Simulation summary

S substituting for Al at the Σ3 (111)[1-10] symmetric tilt grain boundary in CsCl-type RhAl, one solute atom per 0.61 nm²
functional: r²SCAN
remark: not checked against measurements; the fracture surfaces are metastable
Rice-Wang embrittlement energy per solute atom, signed negative for embrittlers and positive for cohesion enhancers, solute at its lowest-energy site on either fracture surface: -2.31 eV
W<sub>sep</sub>(segregated) − W<sub>sep</sub>(clean), solute at the lowest-energy site on either fracture surface: -0.60 J m-2
free surface segregation energy E<sub>seg</sub> (bulk RhAl substitutional reference, solute in its lowest-energy site on either fracture surface, exothermic negative): -4.46 eV

pristine Cu(111), full inhibitor layer of p-toluidine (bound by toluidine → C7H8N* + ½ H2), 4.0 molecules per nm² in a 1.48 nm² surface cell
functional: r²SCAN+rVV10
mean d(N-Cu) of the bonds to the surface: 2.02 Å
mean Q<sub>Bader</sub> of a molecule's largest adsorbed fragment: -0.50 e
Δμ<sub>z</sub> of the cell relative to the uninhibited surface, with z along the outward normal and positive meaning positive end outward: 1.31 e Å

Al (Fm-3m), Ge on Al's site at the coherent twin boundary on (111)
functional: r²SCAN (VASP)
relaxation volume far from the fault: 1.6 Å3

prereaction complex for WCl<sub>5</sub>(g) + SiH(OSiH<sub>3</sub>)<sub>3</sub>(g) → WHCl<sub>4</sub>(g) + SiCl(OSiH<sub>3</sub>)<sub>3</sub>(g), doublet; second reactant: a molecular model of a hydride; surface modeled: silica
functional: ωB97M-V//ωB97X-D3(BJ)
remark: not checked against measurements; strong spin-orbit coupling is left out
enthalpy relative to the separated reactants at 298 K: -56.0 kJ mol⁻¹

reaction Ta((CH3)3CN)(N(CH3)2)(NH3)* → Ta((CH3)3CN)(N(CH3)2)* + NH3* on N-terminated ε-TaN(10-11)
functional: harmonic transition-state theory on r²SCAN+rVV10//rev-vdW-DF2
remark: the same calculation in rev-vdW-DF2 missed its lab check on barriers
log10 k<sub>fwd</sub> (s⁻¹) at 200 °C: 5.1
log10 k<sub>fwd</sub> (s⁻¹) at 300 °C: 6.7
log10 k<sub>fwd</sub> (s⁻¹) at 400 °C: 7.9
log10 of the reverse reaction rate per site in s⁻¹ at unit coverages and 300 °C: 2.4

Zn-Hf co-doped wurtzite Al<sub>0.75</sub>Sc<sub>0.25</sub>N with 2.08% Zn and 2.08% Hf on the cation sites, relaxed lattice parameters and positions (zero stress), one Al<sub>34</sub>Sc<sub>12</sub>HfZnN<sub>48</sub> SQS, no configurational averaging
functional: LDA
static dielectric constant perpendicular to c at fixed strain: 9.60
ε<sub>33</sub>^S (static): 12.87

the aqueous cleavage of the Si-Si bond of Si(OH)3-SiH3 (a cluster model of silicon) by H2F3⁻, 3 further explicit waters, etchant at 1 mol/L, associative path
functional: ωB97M-V/C-PCM//B3LYP-D4
remark: this method missed its lab check
Gibbs free energy of association of the separated reactants into the reactant complex at 25 °C: 12.5 kJ mol⁻¹
relative Gibbs energy of TS1 (Si-F formation, 25 °C, separated reactants taken as zero): 54.4 kJ mol⁻¹
free energy ΔG of the reaction intermediate referenced to infinitely separated reactants (adduct, 25 °C): 35.3 kJ mol⁻¹
Gibbs free energy of TS2 (Si–Si cleavage with 4 H transfers) relative to the separated reactants at 25 °C: 53.8 kJ mol⁻¹
ΔG of the product complex vs. separated reactants (25 °C): -123.5 kJ mol⁻¹

reactant complex of the gas-phase abstraction Ru(C2H5)Cp(CO)2 + OH → Ru(C2H4)Cp(CO)2 + H2O, multiplicity: doublet
functional: PW6B95-D3(BJ)//ωB97X-D3(BJ)
remark: not checked against measurements
enthalpy relative to the separated reactants at 298 K: -12.6 kJ mol⁻¹

reaction Ir(C2H4)2(Cp)* + H* → Ir(C2H4)2* + CpH* on Ir(211)
functional: harmonic transition-state theory on rev-vdW-DF2
remark: this method missed its lab check on barriers; the path may rise further; a lower path, on which other bonds change too, may exist; only an estimate, as no saddle converged
log10 of the forward rate coefficient in s⁻¹ per surface site at 200 °C, for unit coverages of the reactants: 3.0
log10 of the forward rate coefficient in s⁻¹ per surface site at 300 °C, for unit coverages of the reactants: 4.8
log10 of the forward rate coefficient in s⁻¹ per surface site at 400 °C, for unit coverages of the reactants: 6.1
log10 of the reverse reaction rate per site in s⁻¹ at unit coverages and 300 °C: -11.0

layered hexagonal (held flat) Al0.67Sc0.33N with B on 16.7% of the cation sites, clamped to the wurtzite phase's (0001) plane at -1% biaxial strain, one quasi-random Al24Sc16B8N48 cell
functional: r²SCAN+rVV10
remark: the same calculation in HSE06 missed its lab check
calculated energy band gap (counting any defect levels): 1.87 eV

C (carbon) (Fd-3m), Pb<sub>C</sub>, Δμ<sub>i</sub> = 0 for all elements, relative to the elemental phases
functional: HSE06
remark: not checked against measurements
E<sub>form</sub> at the VBM (q = +1): 16.86 eV

unimolecular decomposition of MgCl⁻ to Mg and Cl⁻ in vacuum
functional: ωB97M-V//ωB97X-D3(BJ)
remark: not checked against measurements
ΔE<sub>diss</sub>(0 K): 1.10 eV

amorphous In-Ga-Zn-O (In:Ga:Zn = 2:1:1), Ga atom (bonded to 4 O; 3.40 Å from the defect) at an O vacancy holding one H (charge +1; as H on metal; the missing O was bonded to 2 In and 2 Zn; nearest metals Zn at 1.8 Å, Zn at 2.0 Å, In at 2.3 Å, In at 2.6 Å and Ga at 3.4 Å)
functional: LAK on r²SCAN geometries
remark: such values missed their lab check; a learned potential made the glass
⁷¹Ga quadrupole coupling constant (C_Q): -16.2 MHz

one extra H2O molecule (intact or dissociated into two OH groups) in amorphous In-Ga-Zn-O (In:Ga:Zn = 2:3:1), averaged over sites bordering voids
functional: r²SCAN
remark: a learned potential made the glass; not checked against measurements, and a related check on crystals missed
energy of two hydroxyls relative to the intact molecule: -0.57 eV

non-crystalline Hf<sub>2</sub>Si<sub>2</sub>O<sub>5</sub>N<sub>2</sub>, reaction Si-O + H2O → Si-OH + H-O of one molecule with one Si-O bond, at one 1.62 Å bond picked for a low transition state and for a low product, with the attacked Si bonded to 3 O and 1 N, and the leaving O to 2 Si at an angle of 132° to the bond, at the transition state
functional: r²SCAN+rVV10
remark: a learned potential made the glass; other bonds change too
Bader effective charge of the Si being attacked: 3.16 e
net Bader charge on the departing O: -1.53 e
Bader effective charge of the O atom originating from the molecule: -1.38 e
q<sub>Bader</sub>(transferred H): 0.66 e

a-HfO<sub>2</sub> with an OH site density of 6.7 sites/nm², reaction [C2H3O2]* + Hf(MeCp)2Me(OMe) → Me* + [C2H3O2]Hf(MeCp)2(OMe)* (Hf(MeCp)2Me(OMe) = methoxo(methyl)bis(methylcyclopentadienyl)hafnium) at a full inhibitor layer of acetic acid (bound by AcOH + OH* → C2H3O2* + H2O; 6.7 per nm²), surface cell area 1.19 nm², p = 10 Pa
functional: transition-state theory on HSE06-D3(BJ)//r²SCAN+rVV10
remark: not checked against measurements; one patch of a glass that a learned potential made; other bonds change too; with estimated vibrations
Arrhenius activation energy of the reaction from the adsorbed state at 250 °C: 2.02 eV
log10 of the forward rate constant from the adsorbed state (s⁻¹) at 250 °C: -8.6
base-10 logarithm of the reverse rate coefficient in s⁻¹ at 250 °C: 10.8
lg(r<sub>f</sub> / s⁻¹) per site, reverse reaction excluded, T = 250 °C: -15.4